{"compound": "Co5Pt2Pd", "space_group": "R3m", "system": "no spin", "method": "PBEsol", "density of states within about 0.4 eV of the Fermi level [states/eV per atom]": 2.262}
{"compound": "rhombohedral Pt3Ni5", "space_group": "R3m, #160", "system": "ferromagnetic", "method": "r²SCAN", "density of states within about 0.4 eV of the Fermi level [states/eV per atom]": 0.917, "spin polarisation near the Fermi level [%]": -62.55, "largest spin moment on one atom [μB]": 1.044}
{"compound": "SiCoGe", "space_group": "Pnma", "system": "+1% uniaxial strain along [010]", "method": "PBEsol", "density of states within about 0.4 eV of the Fermi level [states/eV per atom]": 0.594, "energy relative to the unstrained cell [meV/atom]": 0.714, "uniaxial stress, positive in tension [GPa]": 1.655}
{"compound": "monoclinic Sc6Zn6SnPb2", "space_group": "C2/m, #12", "method": "mBEEF", "density of states within about 0.4 eV of the Fermi level [states/eV per atom]": 0.696}